D022 HfGa3 in I4/mmm by DFT (r2SCAN) (remark: not checked against measurements) -> ballistic conductance per area (across the (001) plane) 0.463 ×10¹⁵ S/m², ballistic conductance per area (across the (100) plane) 0.526 ×10¹⁵ S/m², ballistic conductance per area (across the (110) plane) 0.480 ×10¹⁵ S/m², ballistic conductance per area (across the (101) plane) 0.525 ×10¹⁵ S/m², ballistic conductance per area (across the (111) plane) 0.484 ×10¹⁵ S/m², ballistic conductance per area (mean over all planes) 0.499 ×10¹⁵ S/m²